1. SrPrInO4 [#19]: hybrid DFT (HSE06) volumetric mass density 6.26 g/cc, energy above the lowest-energy combination of other phases 32 meV per atom
2. MnPd3Ge2 [#189]: DFT (r2SCAN) volumetric mass density 9.44 g/cc, energy above the lowest-energy combination of other phases 14 meV per atom, cohesive energy per atom 4.33 eV atom⁻¹, electronic density of states at the Fermi level N(EF) 0.21 per eV per atom